UZrN2 in #166 / DFT (r2SCAN) / unsigned on-site spin magnetic moment (U, w/ SOC): 1.51 Bohr magnetons / total spin mag. moment incl. SO coupling: 1.98 μB per formula unit
Li3Pu2Br8 in #2 / r²SCAN+rVV10 / unsigned on-site spin magnetic moment (Pu, w/ SOC): 5.01 Bohr magnetons / total spin mag. moment incl. SO coupling: 10.72 μB per formula unit